According to TASK, a HgBeS2(110) slab [#122] (3.8 Å thick) has a calculated band gap of 3.41 eV.

At the GGA-PBEsol level, Ge(Ga) in Al5Ga [#164] (sublattice concentration 1/4) shows a substitution energy of 0.26 eV.

At the HSEsol level, V(Cu) (q = 0) (next to 3 Au and 9 Cu) in Cu5Au [#189] (36 atoms per supercell) shows a density of states within about 0.4 eV of the Fermi level of 0.229 states/eV per atom.

At the r²SCAN level, half-Heusler TaCoSn [F-43m] shows an energy of formation of -0.26 eV per atom.

At the B3LYP level, BaCaMo2O8 [I-4] shows a calculated band gap of 5.62 eV.

According to PBEsol+DMFT, Bi(Nb) in NbCs2Br2I4 [#139] (sublattice concentration 1/4) has a largest lasting moment of a d shell in the paramagnet of 0.981 μB and a largest instantaneous moment of a d shell of 1.746 μB.

At the GGA-PBEsol level, γ′-Co3Ta shows a density of states within about 0.4 eV of the Fermi level of 1.077 states/eV per atom.

According to r2SCAN+SOC, Hf(Nb) in GaNbTiC [#187] (sublattice concentration 1/8) (remark: doubtful: it includes the strain energy of another functional's geometry) has a substitution energy of -0.27 eV.

At the LDA level, Al2InBN4 [#111] shows a calculated widest gap near the Fermi level of 2.117 eV and a calculated gap between filled and empty levels of 2.117 eV.

At the r²SCAN level, V(Mo) (q = 0) (next to 1 Mo and 7 Ta) in Mo3Ta13 [#38] (32 atoms per supercell) shows a mean outward shift of the defect site's first shell of neighbours of -0.076 Å and a largest shift of a host atom of 0.112 Å.

At the rSCAN level, Al4GaPAs4 [#8] (remark: doubtful: it includes the strain energy of another functional's geometry) shows an energy of formation of -0.62 eV per atom.

According to HSE06@PBE, Zn4MgCdTe6 [#8] has a calculated band gap of 1.89 eV.

At the r²SCAN level, Cd(Al) in AlCa2O4 [#139] (sublattice concentration 1/5) shows a density of states within about 0.4 eV of the Fermi level of 0.525 states/eV per atom.

According to r²SCAN, SnCd2Cu4SiS2Se6 [#8] has a mean distance from Sn to its 4 nearest neighbours of 2.521 Å and a mean distance from Si to its 4 nearest neighbours of 2.283 Å.

At the LDA level, Sb(Pt) (site 2 of 2) in Pt2Ta2ZrSe10 [#156] (sublattice concentration 1/6) (remark: doubtful: it includes the strain energy of another functional's geometry) shows a substitution energy of 0.69 eV.

According to HSE, V(Nb) (q = 0) in MoWNbTa [#35] (36 atoms per supercell) has a density of states within about 0.4 eV of the Fermi level of 0.592 states/eV per atom.

At the HSE level, the (10-10) surface of Li3LaAs2 [P-3m1] (18.7 Å film) shows a mean distance to the nearest neighbour of 2.633 Å, a distance between the film's outermost nuclei of 17.55 Å and a shortest distance between two atoms of 2.385 Å.

According to HSE, the (100) surface of Ag2CuSnSe4 [I-4] (14.7 Å film) has a work function of 5.43 eV.

At the rVV10 level, Mg(Bi) (site 1 of 2) in Bi3Se4 [#166] (sublattice concentration 1/12) shows a density of states within about 0.4 eV of the Fermi level of 0.390 states/eV per atom.

According to HSE, InAu3Sc4 [#166] has a density of states within about 0.4 eV of the Fermi level of 0.514 states/eV per atom.

At the r2SCAN+rVV10 level, a SnZr4PN2(11-20) slab [#187] (8.3 Å thick) shows a work function of 3.39 eV.

At the LDA level, V(P) (q = 0) (site 1 of 2) in In5P2Sb3 [#8] (40-atom cell, chemical potentials of the pure elements) (remark: doubtful: it includes the strain energy of another functional's geometry) shows a defect formation energy of 1.90 eV.

At the CHGNet 0.3.0 (machine-learned potential) level, Y6AsPSb4 [Cmmm] shows a volume of 28.1 Å³ per atom.

At the HSE12 level, Al3Pt [#63] shows a density of states within about 0.4 eV of the Fermi level of 0.218 states/eV per atom.